Simulation summary

## self-trapped hole center in the peroxide configuration (q = +2) in amorphous In-Ga-Zn oxide (3:1:2 cation ratio), within a few Å of an O site at the valence band maximum, originally coordinated to three Zn (1.93, 1.95, 2.12 Å) and one In (2.22 Å)
DD-PBE0 results
remark: a learned potential made the glass; not checked against measurements, and a related check on crystals missed; one site in one model
transition level (+2/0) below Ec: 1.70 eV
transition level (+2/0) above Ev: 1.28 eV